HfPd2Cu (I4/mmm), (100) surface, 5.9 Å film / r2SCAN / calculated band gap: 0.00 eV
Sc2In2Al3N7 (R-3m), Si substituting for Al (site 1 of 2), 11.1% Si / r2SCAN / lattice constant a: 3.075 Å / lattice constant c: 53.16 Å / mean distance from the doped site to its 6 nearest neighbours: 2.016 Å / change in volume per atom: -0.678 %
K3AgF4 (#194) / r2SCAN / density: 3.588 g/cm³ / mean distance to the nearest neighbour: 2.593 Å / lattice constant a: 7.146 Å / lattice constant c: 6.302 Å / mean distance from Ag to its 6 nearest neighbours: 2.596 Å / mean distance from K to its 6 nearest neighbours: 2.596 Å
CaRh6As4 (#187), neutral V(As) (6-fold site), 33-atom cell, from the pure elements / r2SCAN / defect formation energy: 2.79 eV
Mg2Hg3Zn2SbTe6 (#1), middle pair / optB88-vdW (remark: doubtful: it includes the strain energy of another functional's geometry) / interaction energy of the pair (negative for attraction): 0.164 eV
Cs2CuAgCrTe4 (#8) / HSE12s / density of states within about 0.4 eV of the Fermi level: 0.315 states/eV per atom / spin polarisation near the Fermi level: 17.03 % / largest spin moment on one atom: 3.606 μB / energy of mixing from Cs2Cu2CrTe4 and Cs2Ag2CrTe4 in the C2/m structure: 8.716 meV/atom
Hf3Ge2 (#127), Na(Hf) (4-fold site), 1 in 18 / BLYP (remark: doubtful: it includes the strain energy of another functional's geometry) / substitution energy: 1.54 eV
ZrPd9Sb2 (#123), neutral V(Pd) (site 1 of 4), 24-atom cell / LDA / density of states within about 0.4 eV of the Fermi level: 0.498 states/eV per atom
Sn5Se6 (#12), (010) face, 12.3 Å film / PBEsol / surface energy: 0.52 J/m²
Ru3CuAl4 (#47), neutral V(Ru) (14-fold site), 32-atom cell / PBEsol / density of states within about 0.4 eV of the Fermi level: 0.369 states/eV per atom
CuMoO4 (Cmcm), (110) surface, 9.6 Å film / HSE06 / net moment: 0.17 μB per atom
FeF2 (#60), (010) face, 11.5 Å film / PBEsol+DMFT (remark: not the ground state) / largest lasting moment of a d shell in the paramagnet: 3.908 μB / largest instantaneous moment of a d shell: 3.921 μB